Computed values

We ran PET-OMat-S (machine-learned potential) on Sc<sub>2</sub>CoIn<sub>8</sub> (P4/mmm) and found that its B<sub>0</sub> is 62 GPa.
When Ca3Hf2S7 (I4/mmm) is calculated with MVS, the m<sub>e</sub>* is 0.28 m₀.
When CrPd<sub>3</sub> (I4/mmm) is calculated with LAK, the density of states within about 0.2 eV of the Fermi energy is 1.188 states/eV per atom, the spin polarization around the Fermi energy is 65.50 % and the largest local spin magnetic moment μ<sub>spin</sub> is 3.520 Bohr magnetons.
When Pd<sub>5</sub>PbAs (P4/mmm) is calculated with PBEsol, the heat of formation is -0.4 eV/atom.
We ran PBEsol on Zr<sub>2</sub>Ir<sub>2</sub>GaAl (P-6m2) (remark: doubtful: it relaxed to a cell whose proportions differ from the given one's by over 8%) and found that its density of states within about 0.2 eV of the Fermi energy is 0.628 states/eV per atom.
We ran MACE-MPA-0 (machine-learned potential) on ZrTiV2Pd12 (I4/mmm) and found that its mean atomic volume is 15 Å3/atom.
We ran r²SCAN on Zr<sub>3</sub>CuN (Cmcm) and found that its Debye temperature from elastic constants is 424.3 K.
When PdNb2O6 (C2/m) is calculated with PET-OMat-S (machine-learned potential), the mean atomic volume is 13 Å3/atom.
When Ti<sub>6</sub>Nb<sub>3</sub>FeRu<sub>2</sub> (Cmmm) is calculated with r²SCAN, the a is 4.307 angstrom, the unit-cell edge length b is 12.89 angstrom, the unit cell dimension c is 6.788 angstrom, the mass per unit volume is 7.260 g/cm^3, the average distance from each atom to its closest neighbor is 2.662 angstrom and the shortest Ru nearest-neighbour distance is 2.598 angstrom.
When La<sub>2</sub>Nb<sub>2</sub>SiO<sub>9</sub> (C2/m) is calculated with PBEsol, the calculated E<sub>g</sub>^dir is 0.382 eV.
We ran HISS on MoAu<sub>5</sub> (P-62m) and found that its net spin moment is 0.2 μB per atom.
We ran PET-OMAD-S (machine-learned potential) on Al2PAs (R3m) and found that its Debye temperature from elastic constants is 422.4 K.
We ran PET-OMat-S (machine-learned potential) on Pd<sub>2</sub>PtAuZn (Cmcm) and found that its heat of formation is -0.3 eV/atom.
When C<sub>6</sub>H<sub>8</sub>B<sub>2</sub>O<sub>4</sub> (P-1) is calculated with r2SCAN+D4 (remark: doubtful), the hole conductivity effective mass (directional harmonic mean) is 1.709 m₀.
When Co2MnNi6 (C2/m) is calculated with r²SCAN, the net spin moment is 1.3 μB per atom.
We ran revTPSS on YAg<sub>2</sub>In<sub>2</sub> (I4/mmm) and found that its density of states within about 0.2 eV of the Fermi energy is 0.482 states/eV per atom.